Calculated properties

HfTaSSe3 (Pm)
functional: r2SCAN+D3(BJ)
enthalpy of formation: -1.29 eV/atom

1T-titanium(IV) sulfide, Zn-on-Ti substitution, on 1 of 9 sublattice sites
functional: DFT-HSE06
calculated largest spacing between adjacent energy levels near the Fermi level: 0.755 eV
calculated HOMO-LUMO energy gap ΔE_HL: 0.000 eV
lab value: undoped TiS2 (C6 (CdI2 type), P-3m1): optical gap = 0.7 eV (298 K, near-stoichiometric, slightly Ti-rich)

Ru3ZnSi2 (P4/mmm), (110) surface, 8.2 Å film
functional: DFT-HSE06
density of states within about 0.2 eV of the Fermi energy: 0.335 states/eV per atom

Hf4RhIn (P4/mmm)
functional: OFR2
remark: doubtful: it includes the strain energy of another functional's geometry
enthalpy of formation: -0.41 eV/atom

Ga8Se3S5 (P1), neutral Ga vacancy (site 2 of 8), 32-atom cell
functional: TASK
remark: doubtful
total spin magnetic moment of the cell: 1 μ_B

Ga6Sn (P4/nbm), (101) surface, film thickness 11.8 Å
functional: DFT-HSE06
remark: doubtful
density of states within about 0.2 eV of the Fermi energy: 0.321 states/eV per atom

Ag2Al (C2/c), (001) surface, film thickness 6.9 Å
functional: DFT-PBEsol
surface energy: 1.00 J/m2

Ca2Pb3As3O12Br (P63/m)
functional: DFT-r2SCAN
volume: 15.6 Å3/atom

TaS2 (R-3m), In substituting for Ta, 25% In
functional: r2SCAN+D3(BJ)
density of states within about 0.4 eV of the Fermi energy: 0.341 states/eV per atom

NdRh2P2 (P4/nmm)
functional: BEEF-vdW
density of states within about 0.2 eV of the Fermi energy: 0.689 states/eV per atom
spin polarization around the Fermi energy: 23.84 %
largest local spin magnetic moment μ_spin: 3.062 μ_B

Au4Ag2Cd3 (C2/m)
functional: DFT-HSE06
enthalpy of formation: -0.16 eV/atom

Zn8S5SeTe2 (P3m1), neutral S vacancy (site 5 of 5), 64-atom cell
functional: DFT-PBEsol
calculated HOMO-LUMO energy gap ΔE_HL: 0.000 eV

Bi4As2Se3 (P-3m1), Ge substituting for As, 1 in 8
functional: r2SCAN+D3(BJ)
remark: doubtful
energy of substitution: 1.15 eV

SbP5 (P2_1/m), (001) surface, film thickness 10.8 Å
functional: SG4
ionization potential (IP): 4.71 eV

BaScAuSe3 (P21/m), (010) surface, 6.1 Å film
functional: DFT-PBEsol
calculated bandgap: 0.85 eV

Ca2MgZn4Al3 (P-4m2), neutral Ca on the Al site (5-fold site), 30-atom cell, chemical potentials of the pure elements
functional: rev-vdW-DF2
remark: doubtful: it includes the strain energy of another functional's geometry
defect formation enthalpy ΔH_f: 1.35 eV

SrCaTa2N2O4 (Pm)
functional: DFT-PBEsol
polycrystalline shear wave velocity: 3.442 km/s
elastic Debye temperature θ_D: 486.9 K

Sr5CaSe6 (P-62m)
functional: DFT-HSE06
volume: 30.2 Å3/atom

WPt (Amm2), Pd-on-Pt substitution (next to 4 Pt and 8 W), on 1 of 18 sublattice sites
functional: DFT-HSE06
energy of substitution: 0.58 eV

CoCuAu4Sn8 (P-1)
functional: SevenNet-0 (machine-learned potential)
bulk modulus: 65 GPa

BaSnCuSe3, film, in (001) orientation,, ~9 Å thick, indexed on the ordered crystal's axes, outermost Se replaced by Te
functional: DFT-HSE06
calculated bandgap: 0.00 eV

SrAu4Sn (F-43m), K-on-Sr substitution, on 1 of 4 sublattice sites
functional: BLYP
remark: doubtful
energy of substitution: 1.51 eV

Ga2AlN3 (P-4m2), C-on-N substitution (site 1 of 3), on 1 of 24 sublattice sites
functional: optB88-vdW
remark: doubtful
total spin magnetic moment of the cell: 0.334 μ_B
largest local spin magnetic moment μ_spin: 0.090 μ_B

HfBr2I2 (P2/c), neutral Br vacancy, 30-atom cell, chemical potentials of the pure elements
functional: rVV10
remark: doubtful: it relaxed to a cell whose proportions differ from the given one's by over 8%
defect formation enthalpy ΔH_f: 3.25 eV

Ag2In3 (P4/mbm), (100) surface, film thickness 3.7 Å
functional: DFT-r2SCAN
calculated bandgap: 0.00 eV

SnGe6STe6 (Cm), neutral Ge vacancy (site 5 of 6), calculated in a cell of 42 atoms
functional: DFT-r2SCAN
calculated largest spacing between adjacent energy levels near the Fermi level: 0.599 eV
calculated HOMO-LUMO energy gap ΔE_HL: 0.000 eV

Nb8V2Mo (C2/m), (100) surface, 15.1 Å film
functional: DFT-r2SCAN
surface energy: 2.68 J/m2

RbGeSbBr6 (P312), neutral Br vacancy, calculated in a cell of 27 atoms
functional: DD-RSH-CAM
calculated HOMO-LUMO energy gap ΔE_HL: 2.328 eV
total spin magnetic moment of the cell: 1 μ_B
largest local spin magnetic moment μ_spin: 0.526 μ_B

LiSrP (P6_3/mmc), (11-20) surface, film thickness 4.3 Å
functional: DFT-r2SCAN
surface energy: 0.77 J/m2

HfGaAl2 (Fmmm)
functional: DFT (LDA)
calculated bandgap: 0.00 eV

Cd4SeS2Te (Cm)
functional: DFT-r2SCAN
harmonic mean of the directional hole effective masses: 0.322 mₑ
energy relative to the composition-weighted average of Cd4Se3Te and Cd4S3Te in their Cm forms: 1.317 meV per atom

In2Te4S (C2/m)
functional: PET-MAD-S 1.6+D3(BJ) (machine-learned potential)
Hill-averaged shear modulus G_H: 11.57 GPa
Young's modulus (Voigt–Reuss–Hill average): 29.55 GPa
highest zone-center phonon frequency of the computed cell: 215.1 cm^-1
Poisson's ratio (Hill): 0.277